Calculated properties

At the r²SCAN+U level, corkite (PbFe3(PO4)(SO4)(OH)6) shows a one-dimensional r.m.s. amplitude of vibration of lead atoms at 0 K of 0.045 Å, a one-dimensional r.m.s. amplitude of vibration of iron atoms at 0 K of 0.041 Å, a one-dimensional r.m.s. amplitude of vibration of hydrogen atoms at 0 K of 0.128 Å, a one-dimensional r.m.s. amplitude of vibration of phosphorus atoms at 0 K of 0.042 Å, a one-dimensional r.m.s. amplitude of vibration of sulfur atoms at 0 K of 0.041 Å and a one-dimensional r.m.s. amplitude of vibration of oxygen atoms at 0 K of 0.060 Å.

At the r²SCAN level, Ca4Nb2O9 (space group P21/c) shows a r.m.s. amplitude of vibration of calcium parallel to the a axis at 298 K of 0.087 Å, a √⟨u_b²⟩ of Ca at 298 K of 0.084 Å, an rms thermal displacement of Ca atoms parallel to c at 298 K of 0.091 Å, a r.m.s. amplitude of vibration of niobium parallel to the a axis at 298 K of 0.063 Å, a √⟨u_b²⟩ of Nb at 298 K of 0.062 Å and an rms thermal displacement of Nb atoms parallel to c at 298 K of 0.061 Å.